DFT results

According to r2SCAN ΔSCF on r2SCAN+rVV10 geometries, an F atom (bonded to S, and to Hf of the surface) of intact adsorbed SF4 on am-HfO2 with a surface OH concentration of 6.7 per nm² (surface coverage 0.84 nm⁻²) (remark: its lab check passed, but had no case like this; one small patch, and a learned potential made the glass) has a core-level F 1s binding energy (from the vacuum level of the adsorbate-free surface, calibrated to one measured line) of 690.09 eV.